DFT results

Crystal, Symmetry, System, Functional, Remark, Result
Ti(0001) + 0.8 Br nm⁻² (terrace), -, "etch step *TiBr + *Br → TiBr2(g) (the Ti is an adatom, and takes Br from the terrace), A = 1.19 nm² per surface cell", r²SCAN+rVV10, not checked against measurements; r2SCAN+rVV10's magnetism here may be an artefact, reaction energy with the product kept adsorbed in its lowest-energy geometry found 0.07 eV
gaseous Cu(acac)(NMe3)⁺, -, cation of: (acetylacetonato)(trimethylamine)copper, ωB97M-V//ωB97X-D3(BJ), -, lowest-energy spin multiplicity 2
pristine hexagonal La₂O₃(0001), -, "reaction La(acnac)3* + 3 H* (on O) → La vacancy holding 3 H + La(acnac)3(g) (acnac = 4-iminopent-2-en-2-olate) at a top La atom (originally bonded to 6 O), A = 1.20 nm² per surface cell", ωB97M-V//r²SCAN+rVV10, not checked against measurements; a state may be metastable; crowded by its periodic images, desorption energy of the volatile etch product 4.24 eV
"In-Ga-Zn oxide (amorphous, 1:3:6 metal atomic ratio)", -, "Ga atom (bonded to 4 O; 3.39 Å from the defect) at an O vacancy holding one H (charge -1; as H on metal; the missing O was bonded to 1 Ga and 3 Zn; nearest metals Zn at 1.9 Å, Zn at 2.0 Å, Ga at 2.1 Å, Zn at 2.7 Å and Ga at 2.8 Å)", r2SCAN, "such values missed their lab check; a learned potential made the glass; metals trap two of the electrons, and in HSE06 such forms are almost never as stable as charge +1", nuclear quadrupole coupling constant C_Q of ⁷¹Ga 5.8 MHz; η (EFG) 0.48
β-Si3N4(0001) with 6.0 OH and 6.0 NH per nm², -, "band of the symmetric Hf-Cl stretch of Cl bonded to Hf (one mode per cell) at the reacting site after the step O-H* + HfCl4 → O-HfCl3* + HCl, 1.5 nm² cell", rev-vdW-DF2, "not checked against measurements; the product may have lower forms; less sure, as it couples to atoms that were held", absolute IR intensity A per cell (E-field perpendicular to the surface) 7.5 km/mol
surface reaction MoOCl₄(ads) + Si(ads) → MoOCl₃(ads) + SiCl(ads) on Mo(321) bearing 5.4 preadsorbed Si per nm², -, lateral cell area: 1.11 nm², rev-vdW-DF2, "this method missed its lab check on clean surfaces' barriers; only an estimate, as no saddle converged; the clean surface's value is doubtful; the top lies below the separated reactants or products", difference in gas-referenced transition-state energy between the covered and clean surfaces (covered − clean) 3.23 eV
gas-phase protolysis transition state [Al(CH₃)₂Cl···CH₃C(O)OH]‡ leading to Al(CH₃C(O)O)(CH₃)₂ + HCl, -, on the singlet surface, ωB97X-D3(BJ), -, H-Cl distance (forming bond) 1.31 Å; Mayer bond order between the bond-forming H and Cl atoms 0.89
interstitial H in amorphous In-Ga-Zn oxide (In:Ga:Zn = 3:1:1), -, 168-atom sample no. 2, HISS + transition-state theory with r²SCAN prefactors, "a learned potential made the glass; the activation energy is too high, to judge by measurements", log10 diffusion coefficient (cm²/s) of the defect with charge +1 at T = 100 °C -19.2; log10 diffusion coefficient (cm²/s) of the defect with charge +1 at T = 200 °C -15.4
"Mo₂N(001) (β phase, bare surface)", -, "etch step ClF3(g) → Cl (on 2 Mo) + 3 F (each on 1 Mo) (ClF3 breaking its Cl-F bond), A = 1.44 nm² per surface cell", rev-vdW-DF2//r²SCAN+rVV10, "not checked against measurements; its electronic state is in doubt; r2SCAN+rVV10's magnetism here may be an artefact; the surface is metastable, as it has a lower form", reaction energy with the separated reactants as the zero of energy -12.14 eV
gas-phase dissociative electron attachment e⁻ + MgCl(NEtMe) → MgCl⁻ + NEtMe, -, -, PBE0-D3(BJ)//ωB97X-D3(BJ), not checked against measurements, reaction threshold energy from thermochemistry at 0 K 1.22 eV
the aqueous equilibrium [Ce(C2O4)(H2O)6]²⁺ ⇌ [Ce(C2O4)(OH)(H2O)5]⁺ + H⁺, -, "ligand, in any protonation state: oxalate", r²SCAN-D4/SMD//B3LYP-D4 with no outer waters and a literature proton hydration energy, the same calculation in ωB97M-V/SMD missed its lab check; the method's mean absolute error on like measurements is 4.0 log units, "dissociation constant (pKa, 25 °C) -1.8"
ZB InP, -, "substitutional bismuth impurity at the indium site, ground-state structure at each charge state q", HSE06, -, (2+/+) CTL above the VBM 0.28 eV; pressure derivative of the (+2/+1) level position above the valence-band maximum 7 meV/GPa; linear pressure coefficient of E_CBM − ε(+2/+1) 81 meV/GPa
the reaction Ru(cod)(CO)3* → Ru(cod)(CO)2* + CO* on Ru(0001) precovered with 10.1 H per nm², -, "1.59 nm² cell, cod: 1,5-cyclooctadiene", RPBE//rev-vdW-DF2, a bond is so stretched that an adsorbate may be little more than its pieces; a ligand is bound by another atom than usual; the search may have missed a lower arrangement of the layer; the top lies below the separated reactants or products, transition-state energy relative to the adsorbed reactant -0.01 eV
"one CH₄ molecule on free-standing monolayer h-BN with a 13-atom hole of the three rings about one B, singly H-terminated at all 9 rim atoms", -, -, HSE06-D3(BJ) on r²SCAN+rVV10 geometries, r2SCAN+rVV10 missed its lab check on the few such cases measured, "adsorption energy (in its physisorption well on the way out, negative if bound) -0.208 eV; adsorption energy (in its physisorption well on the way in, negative if bound) -0.205 eV"
cubic Dy₂O₃, -, "substitutional lead impurity at the dysprosium site, Wyckoff 8a site, 6-fold coordinated by O, mean neighbour distance 2.28 Å", r²SCAN with HSE06 band edges, "spin-orbit coupling matters here, and is left out; the host's gap may be too narrow; this method missed its lab check; 4f levels left out", (+/-) CTL above the VBM 2.56 eV; (+/-) CTL below the CBM 2.90 eV
P42/nmc tetragonal Hf₀.₅Zr₀.₅O₂ containing 6.25% lanthanum and 6.25% tantalum on the metal sites, -, "Hf₁₄Zr₁₄La₂Ta₂O₆₄ SQS supercell, one configuration, matched to the polar phase's (001) plane at +2% biaxial strain, own lowest-energy orientation", LDA, "not checked against measurements; the tetragonal cell is distorted, and is tetragonal only on average", theoretical band gap (counting any defect levels) 3.91 eV
Cl at an interstitial site in amorphous In-Ga-Zn oxide (In:Ga:Zn = 1:4:1 at. ratio), -, "EF at the CBM, referenced to ½Cl₂", HSE06, a learned potential made the glass; not checked against measurements, standard deviation of the site-dependent formation energy for the charge state q = -1 0.55 eV
a-HfO₂/a-Al₂O₃ stack, -, O atom (bonded to 3 Al at 1.72 to 1.83 Å; 2.3 Å from the defect's centre; 2.6 Å into the amorphous Al2O3 from the interface) at an O vacancy (charge 0; 4.2 Å into the amorphous Al2O3 from the interface) in a stack, PBEsol ΔSCF on HSE06 geometries, atoms' shifts narrowly missed their lab check; one small model of the interface, "ΔEB(O 1s) referenced to the average line position inside the a-Al₂O₃ layer without the defect 0.17 eV; initial-state part of ΔEB(O 1s) w.r.t. the mean EB of interior sites in amorphous Al₂O₃ with the defect absent 0.16 eV; ΔBE(O 1s), final-state component, w.r.t. avg. BE inside defect-free a-Al₂O₃ 0.01 eV"
"Be-substituted cubic BN (F-43m) ([Be] = 2.7×10²¹ cm⁻³, 3.12% of B sites)", -, "neutral dopants in a periodic supercell, undoped r2SCAN lattice parameters, without SOC", TASK on r²SCAN geometries, not checked against measurements, number of valence-band holes per acceptor 1
quartz (SiO₂), P3₂21, "complex formed by a substitutional sulfur impurity at the oxygen site and a hydrogen interstitial defect, total magnetic moment 0 μB for q = +1 and 1 μB for q = 0, metastable configuration at q = 0", r2SCAN, one charge is never the lowest (negative U); such values missed their lab check, "Franck–Condon energy EFC in final charge state +1, from the ground-state geometry of initial charge state 0 4.07 eV"
a-In-Ga-O (cation ratio In:Ga = 2:1), -, "O atom (neighbours Ga at 1.85 Å (which has 4 O), In at 2.07 Å (6 O), In at 2.18 Å (6 O), In at 2.39 Å (6 O)), melt-quench model no. 7, without defects, 1 eV smearing, energy calibration from the experimental ZnO peak position", r²SCAN with a full core hole, such values missed their lab check; a learned potential made the glass, photon energy at which the O K-edge absorption cross section first reaches 0.25 Mb 532.38 eV; spectral centroid Ec of the oxygen K-edge absorption in the range 528 to 548 eV 538.75 eV; photon energy of the 1st of 3 absorption maxima at the oxygen K edge 534.2 eV; energy of the 2nd of 3 peaks in the O K-edge XANES 537.8 eV; O K-edge XANES peak position (peak 3 of 3) 546.6 eV
IrSi, Pnma, "W migration by the interstitial mechanism, axes b < a < c", r2SCAN, not checked against measurements, "migration energy along [010] 1.51 eV; barrier to migration parallel to the (100) plane 1.53 eV; migration energy for three-dimensional diffusion 1.57 eV; formation energy of the highest transition state for W migration, referenced to bulk W 5.09 eV"
monoclinic HfO₂, P2₁/c, "complex formed by a substitutional titanium impurity at the hafnium site and a substitutional zirconium impurity at the hafnium site, charge +1, spin 1/2, about C1 symmetry, nucleus: O with 3 Hf at 2.15 to 2.24 Å and 1 Ti at 2.24 Å, 2.83 Å from the atom with the most spin", HSE06, -, isotropic ¹⁷O HFCC -3.46 MHz; ¹⁷O anisotropic HFCC A_aniso (A∥ = A_iso + 2A_aniso) -3.37 MHz; CQ(¹⁷O) -1.66 MHz; quadrupole asymmetry parameter 0.55; net unpaired spin inside the atomic Voronoi polyhedron 0.017 electrons; s-orbital spin population in the atom's PAW sphere 0.001 electrons
"GaN(0001) with three F for every four top Ga atoms, after adsorption of 7.6 HF per nm²", -, A = 1.05 nm² per surface cell, HSE06//r²SCAN+rVV10, "a rebuilt layer, which a real surface needn't reach; the polar slab has an unscreened field", "shift of the vacuum level from the unmodified surface, relative to the potential deep in the slab -0.28 eV"